- amorphous In-Ga-Zn oxide (In:Ga:Zn = 2:3:1), O atom (bonded to 2 In and 1 Ga; 3.17 Å from the defect) at an O vacancy (charge 0; the missing O was bonded to 1 In, 2 Ga and 1 Zn; nearest metals In at 1.6 Å, Ga at 1.7 Å, Ga at 2.3 Å, Zn at 2.8 Å and Ga at 3.4 Å): DFT (r2SCAN) (remark: not checked against measurements; a learned potential made the glass; with the core hole its sign may differ) O 1s binding energy shift in the initial-state approximation, relative to the O mean in the pristine film -0.66 eV, initial-state oxygen 1s core-electron binding energy minus that of the same atom without the defect -0.16 eV
- NbB2 (P6/mmm, no. 191), Hf diffusion by exchange with a vacancy, replacing niobium, with a niobium-site vacancy as its partner: RPBE on r2SCAN geometries (remark: the same calculation in r2SCAN missed its lab check) Q at fixed vacancy concentration 6.04 eV
- reaction [Ce(C10H12N2O8)(H2O)2]⁻(aq) ⇌ [Ce(C10H12N2O8)(OH)]²⁻(aq) + H2O + H⁺(aq), ligand, in any protonation state: ethylenediaminetetraacetate: ωB97M-V/SMD//B3LYP-D4 with no outer waters and a literature proton hydration energy (remark: this method missed its lab check; the method's mean absolute error on like measurements is 4.1 log units) −log₁₀ Ka (T = 25 °C) 12.1, standard Gibbs free energy change for the reaction at 25 °C 69.3 kJ/mol
- amorphous indium-gallium oxide (2:1 In:Ga), In atom (bonded to 6 O at 2.10 to 2.60 Å), quenched sample no. 3, free of defects: LAK on r2SCAN geometries (remark: such values missed their lab check, which had only other elements; a learned potential made the glass) QCC C_Q for In-115 116 MHz
- (0001)-oriented β-Si3N4 with surface concentrations of 6.0 × 10¹⁴ NH2/cm² and 6.0 × 10¹⁴ NH/cm², surface N atom (bonded to H and Si, and to Si of the adsorbate; accepting an H bond from N, donating an H bond to N; level with the adsorbate-free surface's top heavy atom) beside the adsorbed product of the step N-SiH(NMe2)2* + H → N-SiH(NMe2)(NMeCH2)* + H2 (earlier: SiH(NMe2)3 binds at N-H and loses NMe2 as HNMe2), adsorbed at a surface density of 0.67 × 10¹⁴ per cm²: PBEsol ΔSCF on r2SCAN+rVV10 geometries (remark: its lab check passed, but had no case like this; the product may have lower forms) BE(N 1s) relative to E_vac of the surface prior to adsorption (single-line experimental calibration) 401.36 eV, nitrogen 1s core-electron binding energy shift (ΔCEBE) from the same level in the substrate 0.81 eV
- cubic diamond (C), substitutional O (O_C), total magnetic moment 0 μB for q = 0 and 1 μB for q = -1: HISS (remark: the spin is unsure; may be a broken-symmetry spin state; such values missed their lab check) emission FWHM at 0 K for electron capture in charge state 0 0.26 eV, photoluminescence linewidth at 0 K for recombination of a valence-band hole with the defect in charge state -1 0.33 eV
- hydroxylated h-La2O3(0001) with 10.0 OH nm⁻², surface O atom (bonded to 3 La, and to Hf of the adsorbate; 1.0 Å below the adsorbate-free surface's top heavy atom) beside the adsorbed product of the step O-Hf(C5H5)(NMe2)2* + H2O → O-Hf(C5H5)(NMe2)(OH)* + HNMe2 (earlier: HfCp(NMe2)3 binds at O-H and loses NMe2 as HNMe2), adsorbed at a surface density of 0.83 × 10¹⁴ per cm²: PBEsol ΔSCF on r2SCAN+rVV10 geometries (remark: its lab check passed, but had no case like this; one of several forms of this termination; the surface is metastable, as it has a lower form; the substrate's O line converged slowly; the product may have lower forms; a little less sure, as it converged slowly) oxygen 1s core-electron binding energy shift (ΔCEBE) from the same level in the substrate 0.48 eV
- Si(100)-(2×1) with one OH and one H on each dimer (OH all on the same side of the row) and adsorbed CF, coverage 0.85 per nm², reacted: its C on 2 Si, inserted into a surface bond, and in the surface 1 Si-Si bond opened: RPBE-D3//r2SCAN+rVV10 (remark: not checked against measurements; the surface is metastable, as it has a lower form; other products may be lower) ΔE_ads, reactive, from the gas phase (exothermic < 0) -3.27 eV
- CHCHCHCHCC_ads on rhodium (100): RPBE//rev-vdW-DF2 (remark: the same calculation in rev-vdW-DF2 missed its lab check) formation energy with CH4(g) and H2(g) as reference states 7.43 eV
- MgO, Ag substitutional on Mg (Ag_Mg), charge +2, spin 1/2, about D4h symmetry, nucleus: Ag with 6 O at 2.02 to 2.17 Å, part of the defect and with the most spin: hybrid DFT (HSE06) (remark: transition-metal guests' couplings missed their lab check; the orbital term is left out, and may be large) silver-107 anisotropic hyperfine interaction parameter b (with A∥ = a + 2b) -22.8 MHz
- rutile TiO2 (P42/mnm, no. 136), Hg substitutional on Ti (Hg_Ti), total magnetic moment 0 μB for q = 0 and 1 μB for q = -1, metastable configuration at q = 0: DFT (r2SCAN) (remark: one charge is never the lowest (negative U); depends on the cell's size; the host also self-traps holes; such energies were too low in their lab check) vertical photoionization energy for hole emission from charge state 0 1.09 eV
- amorphous indium-gallium oxide (1:2 In:Ga), O atom (bonded to 1 In and 2 Ga at 1.81 to 2.28 Å) (the higher in coupling of 2 such), quenched sample no. 8, free of defects: LAK on r2SCAN geometries (remark: such values missed their lab check; a learned potential made the glass) oxygen-17 quadrupolar coupling C_Q 5.67 MHz
- In-O bond-breaking reaction in wet etching of In silicate (cluster model [In(OH)3-OSi(OH)3]⁻) by aqueous HF, 3 extra explicit H2O, [etchant] = 1 M, incoming ligand coordinates to the metal first: ωB97M-V/C-PCM//B3LYP-D4 (remark: this method missed its lab check; the metal has fewer neighbors than in many solids, so may react far more easily than its film; the metal may hold too few waters; ωB97M-V's barriers on metals are below measured ones; forms with a further bridge, which can be much lower, were left out) Gibbs free energy barrier at 25 °C (largest rise from the reactants or any preceding minimum) 25.5 kJ/mol, common logarithm of the transition-state theory (TST) rate per bond per second in 1 molar etchant at 25 °C 8.3
- CHOH(ads) on Ru(0001) at a preadsorbed hfac coverage of 1.3 nm⁻², 1.59 nm² cell, hfac: hexafluoroacetylacetonate: rev-vdW-DF2 net atoms-in-molecules (AIM) charge of the adsorbate -0.31 e, work function change upon adsorption, ΔΦ -0.12 eV, highest harmonic vibrational frequency of the adsorbate 3429 1/cm
- O-deficient orthorhombic Pca2_1 ZrO2 with uncompensated vacancies on 3.12% of the O sites, (111)-oriented film under +2% in-plane biaxial strain, Zr32O62 cell, homogeneous polarization reversal in which the polar layers become spacers and the spacers become polar: DFT (r2SCAN) (remark: the same calculation in r2SCAN+rVV10 missed its lab check; real films switch at far lower fields) ideal coercive field from the steepest point of the switching energy profile, forward 7.9 MV/cm, intrinsic coercive field from max. dE/dP along the path, backward switching 4.1 MV/cm
- gas-phase insertion MoHCp(CO)3 + SiF2 → Mo(SiHF2)Cp(CO)3: PW6B95-D3(BJ)//ωB97X-D3(BJ) (remark: the same calculation in ωB97M-V missed its lab check on activation energies; part of the path wasn't followed, so the barrier may be higher) Δ‡H at 298 K referenced to the separated reactants (singlet reaction path) 78.1 kJ/mol
- amorphous In-Ga-Zn-O (In:Ga:Zn = 1:1:2), O atom (bonded to 2 Ga and 1 Zn; 3.30 Å from the defect) at an O vacancy (charge +2; the missing O was bonded to 2 In and 1 Ga; nearest metals In at 2.3 Å, In at 2.3 Å, Ga at 3.2 Å, Ga at 3.3 Å and Ga at 3.3 Å): LAK on r2SCAN geometries (remark: such values missed their lab check; a learned potential made the glass; includes a lasting rearrangement of the glass) oxygen-17 quadrupolar coupling C_Q 5.25 MHz
- hydroxylated m-HfO2(001) slab with 7.6 bridge-bonded OH per nm² of surface, surface O atom (bonded to 2 Hf, and to N of the adsorbate; accepting an H bond from O; 0.2 Å below the adsorbate-free surface's top heavy atom) beside reacted NF3 (split into NO (with O from the slab, on O) and 3 × F (on Hf)), adsorbed at a surface density of 0.95 × 10¹⁴ per cm²: PBEsol ΔSCF on r2SCAN+rVV10 geometries (remark: its lab check passed, but had no case like this; other products may be lower; less sure, as electrons probably drifted into a level that the hole pulls down) BE(O 1s) relative to E_vac of the surface prior to adsorption (single-line experimental calibration) 536.82 eV, oxygen 1s core-electron binding energy shift (ΔCEBE) from the same level in the substrate 1.42 eV
- 4H-SiC (P63mc, no. 186), Ge substitutional on C (Ge_C), 4H host, spin-1/2 defect on the hexagonal carbon lattice site, net charge +1: HSE06 (partly with r2SCAN force constants) + T-matrix (remark: not checked against measurements; the defect's scattering is probably a little low; a charged defect's resonance can depend on the cell's size; leaves out scattering by the defect's spin or reorientation; rough, as its electronic state depends on the k-points; the force constants are rough) lowest phonon scattering resonance frequency (sharp or broad) from phase-shift analysis 4.5 THz
- N2H4 on GaN(0001) with 75% of top Ga sites capped by OH and 25% by H2O, molecular adsorption, coverage 0.95 nm⁻²: RPBE-D3//r2SCAN+rVV10 (remark: not checked against measurements; the slab has an unscreened polarization field; the surface is metastable, as it has a lower form; at best metastable, as a reacted form is lower in r2SCAN+rVV10) adsorption energy (negative if bound) -0.69 eV
- amorphous In-Ga-Zn-O (In:Ga:Zn = 1:4:1), O atom (bonded to 3 Ga; 2.77 Å from the defect) at an O vacancy (charge 0; the missing O was bonded to 1 In and 3 Ga; nearest metals Ga at 1.5 Å, Ga at 2.0 Å, Ga at 2.4 Å, In at 2.5 Å and Ga at 3.2 Å): DFT (r2SCAN) (remark: not checked against measurements; a learned potential made the glass; with the core hole its sign may differ) O 1s binding energy shift in the initial-state approximation, relative to the O mean in the pristine film 0.04 eV, initial-state oxygen 1s core-electron binding energy minus that of the same atom without the defect 0.06 eV
- Pd migration along the Σ5 (210)[001] symmetric tilt grain boundary in fcc Ir: RPBE (remark: the same calculation in r2SCAN missed its lab check) excess energy of Pd on a substitutional site over the most favorable Pd configuration there 0.00 eV, energy of the Pd–vacancy pair on the Ir lattice sites above the Pd ground-state configuration there 1.22 eV, E(Pd interstitial or interstitialcy) − E(most stable Pd state there) 1.64 eV
- clean InP(110) surface after uptake of 12.2 Br atoms/nm², reaction 1/2 Br2(g) → Br(surface), periodic surface cell, 1.47 nm² in area: HSE06//r2SCAN+rVV10 (remark: r2SCAN+rVV10 missed its lab check on metals; a rebuilt layer, which a real surface needn't reach) average reaction energy from zero to this coverage -1.16 eV, mean energy of reaction for raising the coverage from 10.9 per nm² to this value -0.95 eV
- MoCp2Cl2 adsorbed on Mo(110) precovered with 14.3 Zn per nm², slab area 1.75 × 10⁻¹⁴ cm² per cell: rev-vdW-DF2 net atoms-in-molecules (AIM) charge of the adsorbate -0.17 e, work function change upon adsorption, ΔΦ -1.53 eV, highest harmonic vibrational frequency of the adsorbate 3186 1/cm